At the r2SCAN meta-GGA level, NdHg (space group Pm-3m) shows a density of Nd d states at the Fermi level of 1.68 per eV per Nd atom.